a-InGaZnO₄ at a low density of 5.24 g/cm³, O atom (neighbours Ga at 2.05 Å (which has 5 O), In at 2.16 Å (5 O), In at 2.21 Å (4 O), In at 2.23 Å (5 O); 2.44 Å from the defect) at an O vacancy (charge 0; the missing O was bonded to 2 In and 1 Ga; nearest metals In at 2.4 Å, In at 2.5 Å, Ga at 3.1 Å, Ga at 3.4 Å and In at 3.5 Å)
functional: r2SCAN with a full core hole
remark: such values missed their lab check; a learned potential made the glass
O K-edge XAS onset shift vs. the same atom in the defect-free structure: -0.22 eV
O K-edge absorption centroid shift relative to the same atom without the defect: -0.07 eV

amorphous In-Ga-Zn oxide (In:Ga:Zn = 4:1:1), O atom (neighbours In at 2.09 Å (which has 4 O), In at 2.14 Å (5 O), In at 2.19 Å (5 O), In at 2.29 Å (6 O); 2.28 Å from the defect) at an O vacancy (charge +2; the missing O was bonded to 4 In; nearest metals In at 2.2 Å, In at 2.4 Å, In at 2.5 Å, In at 2.7 Å and In at 3.6 Å)
functional: LAK with a full core hole on r2SCAN geometries
remark: such values missed their lab check; a learned potential made the glass
O K-edge XAS onset shift vs. the same atom in the defect-free structure: -0.02 eV
O K-edge absorption centroid shift relative to the same atom without the defect: -0.04 eV

non-crystalline In-Ga oxide of metal composition In:Ga = 1:2, O atom (of a hydroxyl; neighbours Ga at 1.97 Å (which has 5 O), Ga at 1.99 Å (6 O); H at 0.970 Å; 0.97 Å from the defect) at interstitial H (charge +1; as a hydroxyl; nearest metals Ga at 2.5 Å, Ga at 2.5 Å, Ga at 2.7 Å, Ga at 3.3 Å and Ga at 3.5 Å)
functional: r2SCAN with half a core hole
remark: such values missed their lab check; a learned potential made the glass
O K-edge XAS onset shift vs. the same atom in the defect-free structure: 1.79 eV
O K-edge absorption centroid shift relative to the same atom without the defect: 1.07 eV

amorphous multicomponent oxide with In, Ga and Zn cations in a mole ratio of 1:4:1, O atom (of a hydroxyl; neighbours Ga at 1.83 Å (which has 4 O), Zn at 2.01 Å (5 O); H at 1.008 Å; 1.01 Å from the defect) at interstitial H (charge +1; as a hydroxyl; nearest metals Ga at 2.3 Å, Ga at 2.4 Å, Zn at 2.5 Å, Zn at 2.6 Å and Ga at 3.1 Å)
functional: r2SCAN with a full core hole
remark: such values missed their lab check; a learned potential made the glass
O K-edge XAS onset shift vs. the same atom in the defect-free structure: 2.01 eV
O K-edge absorption centroid shift relative to the same atom without the defect: 0.97 eV